First-principles data

Task: estimate the r²SCAN+rVV10 result for monoclinic Ra5Sb4Te3 (C2/m, no. 12).
Answer: density 6.27 g/cm³, energy above competing phases 57 meV/atom, cohesive energy 3.60 eV/atom and states at Fermi level 0.14 per eV per atom

Q: What does r²SCAN+rVV10 give for monoclinic HgIn2GaSnP5 (P21, no. 4)?
A: The bulk modulus is 73 GPa.

Task: estimate the r²SCAN result for monoclinic La5Nb2O12 (C2/m, no. 12).
Answer: formation energy -3.52 eV per atom

Task: estimate the r²SCAN result for InSi18As6 (P1).
Answer: density 3.34 g/cm³, energy above competing phases 85 meV/atom, cohesive energy 4.14 eV/atom and states at Fermi level 0.20 per eV per atom

Q: What does r²SCANh give for triclinic Li12AuZr4Nb3Te8O48 (P1, no. 1)?
A: The calculated band gap with spin-orbit coupling is 2.38 eV, the density is 5.45 g/cm³ and the energy above competing phases is 38 meV/atom.

Task: estimate the r²SCAN result for tetragonal TaAu2 (P4/nmm, no. 129).
Answer: mean energy of a set of vacancies 1.25 eV

Q: What does r²SCAN give for cubic HfOsIrIn (F-43m, no. 216)?
A: The formation energy is -0.53 eV per atom.

Task: estimate the DD-r²SCANH with spin-orbit coupling result for orthorhombic Al2TeO6 (Pnma, no. 62).
Answer: excess of the least direct gap over the band gap by DD-r2SCANH 0.00 eV

Task: estimate the r²SCAN+rVV10 result for SrRuSi (P4/nmm).
Answer: density 5.22 g/cm³, energy above competing phases -12 meV/atom, cohesive energy 5.11 eV/atom and states at Fermi level 0.32 per eV per atom

Q: What does rev-vdW-DF2 give for trigonal Bi2Te2S (P-3m1, no. 164)?
A: The magnetic moment is 0.00 μB per atom.

Q: What does r²SCAN+rVV10 give for trigonal Li5Ga2C12 (P-3m1, no. 164)?
A: The calculated band gap is 0.00 eV.

Task: estimate the r²SCAN result for tetragonal Nb5Ge3B (I4/mcm, no. 140).
Answer: density 7.99 g/cm³, energy above competing phases 308 meV/atom, cohesive energy 5.88 eV/atom and states at Fermi level 0.49 per eV per atom